First-principles data

| formula | system | method | remark | result |
|---|---|---|---|---|
| H-covered Si(110) surface | band of the bend of SiH bonded to Ge and two Si (2 modes per cell) at the reacting site after the step H* + H* → H2(g) (at two bonded surface atoms (Ge-H and Ge-H)), 1.3 nm² surface cell | r2SCAN+rVV10 | the product may have lower forms | intensity-weighted band centre (harmonic) 620 1/cm; harmonic frequency of the deuterated isotopologue (D replacing H) 459 1/cm |
| Q³ α-cristobalite SiO2(101) surface (4.9 SiOH nm⁻²) | band of the O-H stretch of weakly hydrogen-bonded OH bonded to Si (one mode per cell) at the reacting site before the step O-H* + SiH3(NiPr2) → O-SiH3* + HNiPr2, 1.6 nm² surface cell | r2SCAN+rVV10 | such values missed their lab check in r2SCAN+rVV10 | harmonic frequency ω 3697 1/cm; harmonic frequency of the deuterated isotopologue (D replacing H) 2693 1/cm |